Relaxed structures from a DFT study of cleavage through a sheet of Ag on Ir sites in the (111) plane of Ir (Fm-3m); 3.91 Ag per nm² or 1 per 4 primitive cells of the plane, neutral cell, cut between atomic planes 2.22 Å apart

They can include metastable forms, forms that only their symmetry keeps from distorting, and reference structures, such as a clean host or a free molecule. Many lattices were held, and may come from another functional. Learned potentials proposed many of the starting structures, and made any amorphous part.

A slab (1 Ag and 27 Ir atoms), relaxed in r2SCAN with the first 4 atoms held:
28
Lattice="5.4355 0 0 2.7177 4.7073 0 0 0 25.8" pbc="T T F"
Ir 1.359 0.784 12.907
Ir 4.077 0.784 12.907
Ir 2.718 3.138 12.907
Ir 5.436 3.138 12.907
Ir 1.359 0.784 6.302
Ir 4.077 0.786 6.302
Ir 2.719 3.137 6.302
Ir 5.435 3.137 6.302
Ir 2.718 1.569 8.463
Ir 5.436 1.569 8.463
Ir 4.077 3.922 8.463
Ir 6.795 3.922 8.464
Ir 1.359 2.353 10.675
Ir 4.077 2.353 10.679
Ir 2.718 4.707 10.675
Ir 5.436 4.707 10.675
Ir 2.717 1.568 15.136
Ir 5.437 1.568 15.136
Ir 4.077 3.923 15.136
Ir 6.795 3.922 15.118
Ir 0.006 0.002 17.334
Ir 2.713 0.002 17.334
Ir 1.359 2.347 17.334
Ir 4.077 2.353 17.363
Ir 4.077 0.781 19.496
Ir 2.716 3.139 19.496
Ir 5.438 3.139 19.496
Ag 1.359 0.784 20.019

A periodic cell of the crystal with a sheet of the guest (AgIr27), relaxed in r2SCAN:
{"group": "R-3m", "cell": {"a": 5.435, "c": 46.793}, "sites": [["Ag", "3a", 0, 0, 0], ["Ir", "6c", 0, 0, 0.1427], ["Ir", "6c", 0, 0, 0.2863], ["Ir", "6c", 0, 0, 0.4289], ["Ir", "9e", 0, 0.5, 0], ["Ir", "18h", 0, 0.5, 0.4287], ["Ir", "18h", 0.0002, 0.5001, 0.1429], ["Ir", "18h", 0.0046, 0.5023, 0.2849]]}
